r²SCAN gives orthorhombic Ir1 Lu1 Sc1 (#62) a magnetic moment of 0.0 μB/atom.

r2SCAN+rVV10 predicts that tetragonal Ba1 Cs2 F4 (#139) has a lowest zone-center optical phonon frequency of -63 1/cm and a max. Gamma-point phonon frequency (incl. LO/TO splitting) of 391 1/cm.

r²SCAN predicts that WH (P63/mmc) has a computed band gap of 0.0 eV.

r2SCAN+rVV10 predicts that trigonal Na1 Pd2 S3 (#164) has a computed band gap of 0.9 eV.

r²SCAN gives SbOCl (Pnma) an electronic contribution to the dielectric constant from r2SCAN of 3.72.

r²SCAN gives rock-salt BaS (#225) an electronic contribution to the dielectric constant from r2SCAN of 4.41. Experimentally, it has an electronic permittivity of 4.64 (rock-salt).

r²SCAN predicts that orthorhombic Sn2 Th1 (#63) has a density of 9.09 g/cm^3, an energy relative to competing phases of -52 meV/atom, an atomisation energy per atom of 4.74 eV/atom and an electronic density of states at the Fermi level N(E$_{F}$) of 0.35 per eV per atom.

r²SCAN predicts that monoclinic Br1 N2 Sm1 Th1 (#10) has an atomic volume of 21 Å³ per atom.